Formula & Space group & System & Theory & on-site spring constant k_min of yttrium in the most compliant direction [eV/Å²] & Intermediate principal on-site spring constant k_mid of yttrium [eV/Å²] & on-site force constant of Y along the stiffest direction [eV/Å²] \\
\hline
4H-SiC & P63mc & Y on C's site, 4H polytype, quasi-cubic (k) C site, charge +3, Y relaxed off the site, like an interstitial beside a vacancy & DFT (r2SCAN) & 11.0 & 17.6 & 38.6 \\